Hf2ZrTiO8 [P-4m2], +1.6% biaxial strain in the (001) plane by DFT-LDA -> energy difference ΔE with respect to the unstrained lattice 5.927 meV per atom, ⟨σ∥⟩ (tension positive) 4.743 GPa
GeSi3C3Sn [P3m1], +3% biaxial strain in the (0001) plane, other dimensions held by PET-OMAD-S (machine-learned potential) -> energy difference ΔE with respect to the unstrained lattice 22.68 meV per atom, ⟨σ∥⟩ (tension positive) 8.225 GPa
CuAu-ordered GaP0.5As0.5 [No. 115], +0.5% uniaxial strain along [001] by DFT (PBEsol) -> energy difference ΔE with respect to the unstrained lattice 0.117 meV per atom, uniaxial normal stress (compression negative) 0.445 GPa
Cd5Hg3S7Se [No. 160], +3% uniaxial strain along [0001] by DFT (PBE) -> energy difference ΔE with respect to the unstrained lattice 4.754 meV per atom, uniaxial normal stress (compression negative) 1.936 GPa